First-principles data

According to DFT-r2SCAN, tau-Co₂₀Al₃B₆ has a calculated density of 7.82 g/cm^3, an energy relative to competing phases of 34 meV/atom, a cohesion energy of 5.11 eV atom⁻¹ and a N(EF) of 0.86 per eV per atom.
According to r2SCAN+rVV10, Y5Fe2Te2 in Cmcm has an enthalpy of formation of -0.70 eV atom⁻¹.
According to DFT-HSE06, barium zinc nitride (Ba₂ZnN₂) in I4/mmm, #139 has a calculated bandgap energy of 1.34 eV.
At the DFT-PBEsol level, Cr as a dilute alloying solute in ordered TiGe₀.₅Si₁.₅ in Pmmn, #59 shows an enthalpy of solution of Cr of 0.44 eV, an enthalpy of dissolution per Cr atom at saturation of 1.44 eV and a relaxation volume of the Cr solute of -4.0 Å3.
At the DFT-r2SCAN level, interstitial Se in Ta6V7 in R-3m (remark: with the framework broken) shows a Se binding energy (one added atom) of -1.28 eV.
At the DFT-r2SCAN level, FeCo₂Sn₂ intermetallic in Pmma, #51 shows a mean atomic volume of 15.4 A^3/atom.
At the DFT-r2SCAN level, lanthanum palladium antimonide (LaPd₆Sb₄) in P6̄m2, #187 shows a net spin moment of 0.00 μ_B/atom.
At the DFT-r2SCAN level, a neutral missing platinum atom (v_Pt) in calcium platinum silicide (Ca₂Pt₂Si) in C2/c, #15 shows a M_tot(with vacancy) − M_tot(pristine) of 0.00 Bohr magnetons.